Calculated properties

- Cd5 Se8 Sn3 in R-3m, biaxially strained by +1.5% in the (0001) plane: r2SCAN meta-GGA electronic density of states near the Fermi level (within about 0.4 eV) 0.137 states/eV per atom, E(ε) − E(0) 3.186 meV per atom, mean in-plane stress (negative in compression) 1.373 GPa
- Ca3ZnO4 in Cmmm: DFT (PBEsol) (remark: without LO-TO splitting) highest-frequency Γ mode without LO–TO splitting 513 1/cm
- Au2 Mo1 Pt2 in P-3m1: r2SCAN meta-GGA (remark: without LO-TO splitting) highest-frequency Γ mode without LO–TO splitting 233 1/cm
- S4 Se2 Sn3 in C2/m: PET-MAD-S 1.6+D3(BJ) (machine-learned potential) atomic volume 24.0 Å^3/atom
- Al1 Cu1 Ti1 Zn1 in Pmmm: HSE06 hybrid DFT (remark: doubtful: it relaxed to a cell whose proportions differ from the given one's by over 8%) v_t (polycrystal) 2.910 km s⁻¹, θ_D from elastic constants 397.1 K
- As1 Sr4 in Pm-3m, in the Ba₄As lattice: DFT (PBEsol) (remark: doubtful) bulk resistivity at room temperature 168.7 μΩ-cm
- Li2InBS4 in I-4: rMGGAC conduction-band effective mass 0.56 m0
- Al2 As6 Ga1 In3 in P-4m2: HSE06 hybrid DFT calculated minimum direct band gap 1.195 eV